First-principles data

We ran DFT (r2SCAN) on TiZr₂N in P6₃/mmc, No. 194 and found that its formation energy is -0.92 eV per atom. We ran DFT (r2SCAN) on the (012) surface of TaCoP in Pnma and found that its WF is 4.30 eV. We ran r2SCAN, with independent particles on ZrTm₄N₅ in C2/m, No. 12 and found that its optical constant k of the film at 193 nm is 1.13, its index of refraction of the film at 193 nm is 2.47 and its thickness needed to block 193 nm light to OD 3 is 91 nm. We ran DFT (PBEsol) on Cd₃HgS₄ in Pmn2₁, No. 31 (temperature: 300) and found that its PBEsol phonon thermal conductivity in the c direction at 300 K from the Boltzmann transport equation is 2.62 W/(m K). We ran r2SCAN+rVV10 on MgLiAs in F4̄3m, No. 216 and found that its modulus of rigidity is 41 GPa and its E is 98 GPa. When Gd₂BaS₄ in Pnma, No. 62 is calculated with hybrid DFT (HSE06), the computed bandgap is 2.67 eV. When Zr₅Se₈ in Cm, No. 8 is calculated with r2SCAN+rVV10, the bulk modulus B is 50 GPa. We ran HSE06+D3, of the electrons alone, at long wavelengths on AgYS₂ in R3m, No. 160 and found that its birefringence Δn is 0.052 and its refr. index is 2.429. When orthorhombic PdGe is calculated with anisotropic Eliashberg theory in r2SCAN, the anisotropic Eliashberg Tc with the r2SCAN functional (incl. SOC correction, if any) is 0.0 K. When Li₂MnVP₂O₈ in P2₁/m, No. 11 is calculated with DFT (r2SCAN), the max. atomic moment is 4.20 Bohr magnetons, the saturation magnetisation μ_0M_s is 0.00 T and the FM stabilisation energy against the most favourable competing order is -21 meV per magnetic atom. We ran G₀W₀@r2SCAN, with spin-orbit coupling where it matters, at 300 K on orthorhombic Ca₂Ge (start: r²SCAN, carriers: holes) and found that its valence-band density of states mass from G₀W₀ is 0.77 mₑ. When Na₃GeTaSi₃O₁₂ in Ia3̄, No. 206 is calculated with DFT (r2SCAN), the r2SCAN high-frequency relative permittivity is 3.26.